We ran r2SCAN meta-GGA on Sc4Rh2Ga in R-3m and found that its theoretical band gap is 0.00 eV.
We ran DFT (PBEsol) on a film, in (101̄0) orientation, of Ca₃PtAl₃Sn₂ (~12 Å thick, indexed on the ordered crystal's axes) and found that its theoretical band gap is 0.00 eV.